1. Ge2 Ta3 Ti3 (space group R32, rhombohedral), 1:1 superlattice: DFT-PBEsol E_form -0.33 eV/atom
2. As2 Ca1 Cd2 Mg1 Sb2 Sr2 (space group Cm, monoclinic): HLE16 direction-averaged hole mass m_h (harmonic mean) 0.260 m₀
3. Cu1 Ir1 Ti2 Zr2 (space group Pmm2, orthorhombic), 2:2 superlattice: r2SCAN+SOC atomic volume 17.4 Å³/atom
4. Fe1 Li2 Nb2 Pb2 Ru1 (space group P4̄m2, tetragonal), 2:2 superlattice: DFT-HSE06 atomic volume 15.3 Å³/atom
5. C1 Ga1 Ta2 (space group R3m, rhombohedral): vdW-DF3-opt1 mean density of states in a window of roughly ±0.4 eV centred on E_F 0.320 states/eV per atom
6. Mn1 Se1 Te1, atomically thin sheet: rVV10 E_form -0.18 eV/atom
7. Y3ZnN (space group Pm-3m): rSCAN mean density of states in a window of roughly ±0.4 eV centred on E_F 0.729 states/eV per atom
8. As2 Nb2 Si1 Sn1 (space group P4̄m2, tetragonal), 1:1 superlattice: PET-OMat-S (machine-learned potential) Debye temperature (elastic) 397.9 K
9. ordered Si₀.₅Ge₀.₅S₂ (space group Pc, monoclinic), 2:2 superlattice: DFT-r2SCAN G_VRH 19.07 GPa, modulus of elasticity (Hill average) 46.34 GPa, Poisson's ratio (Hill) 0.215, longitudinal sound velocity v_l (polycrystalline) 4.384 km/s, polycrystalline transverse sound velocity 2.642 km/s, Debye temperature (elastic) 305.0 K
10. Pd1 Pt1 V1 (space group Pmmn, orthorhombic), 2:2 superlattice: HSEsol+SOC atomic volume 13.8 Å³/atom
11. La2FeRuAl6 (space group P4/mmm), 1 + 1 superlattice: DFT-r2SCAN E_form -0.45 eV/atom
12. Fe4 Ge1 Mn2 Si1 (space group P4/mmm, tetragonal), 1:1 superlattice: PET-OMat-S (machine-learned potential) elastic tensor component C44 109.9 GPa, Poisson's ratio (Hill) 0.317, longitudinal sound velocity v_l (polycrystalline) 5.808 km/s, polycrystalline transverse sound velocity 3.006 km/s, Debye temperature (elastic) 438.9 K